Computed values

ordered ScTe0.5Se0.5 in R3m; DFT-r2SCAN; DOS(E_F) (with SOC) 0.12 per eV per atom
AuRhS2 in R-3m; DFT-r2SCAN; rms vibrational amplitude of gold in the c direction at 298 K 0.070 Å; root mean square atomic displacement (Au, ⊥ c, 298 K) 0.147 Å; rms vibrational amplitude of rhodium in the c direction at 298 K 0.066 Å; root mean square atomic displacement (Rh, ⊥ c, 298 K) 0.066 Å; rms vibrational amplitude of sulfur in the c direction at 298 K 0.069 Å; root mean square atomic displacement (S, ⊥ c, 298 K) 0.078 Å